First-principles data

The O atom (of those within 4 Å) whose 1s level changes most at an O vacancy (charge 0) in amorphous InGaZnO4 was studied in LAK with a full core hole on r²SCAN geometries (remark: such values missed their lab check; a learned potential made the glass; some sites may ionize in a larger cell; some sites include a lasting rearrangement of the glass), where its O K-edge absorption centroid shift relative to the same atom without the defect, averaged over the 6 sites coordinated by 2 In and 1 Ga equals 0.11 eV, its shift of the centroid of the O K-edge absorption (relative to the same atom without the defect, mean over the 8 sites where it's bonded to 2 In, 1 Ga and 1 Zn) equals 0.03 eV, its O K-edge absorption centroid shift relative to the same atom without the defect, averaged over the 3 sites coordinated by 2 In and 2 Zn equals -0.05 eV, its O K-edge absorption centroid shift relative to the same atom without the defect, averaged over the 3 sites coordinated by 3 In and 1 Ga equals -0.13 eV, its O K-edge absorption centroid shift relative to the same atom without the defect, averaged over the 4 sites coordinated by 1 In and 2 Ga equals 0.01 eV and its shift of the centroid of the O K-edge absorption (relative to the same atom without the defect, mean over the 7 sites where it's bonded to 1 In, 1 Ga and 1 Zn) equals -0.05 eV.

The O atom (of those within 4 Å) whose 1s level changes most at an O vacancy (charge +2) in amorphous multicomponent oxide with In, Ga and Zn cations in a mole ratio of 2:1:2 was studied in r²SCAN with a full core hole (remark: such values missed their lab check; a learned potential made the glass; some sites include a lasting rearrangement of the glass), where its O K-edge absorption centroid shift relative to the same atom without the defect, averaged over 16 sites equals -0.05 eV, its defect-induced shift of the O K-edge XAS centroid for the same atom (lowest of 16 sites) equals -0.65 eV, its ΔE$_{centroid}$ (O K-edge XAS, same atom with defect minus without, max over 16 sites) equals 0.28 eV and its 1σ(ΔE$_{centroid}$) for O K-edge absorption over 16 sites equals 0.24 eV.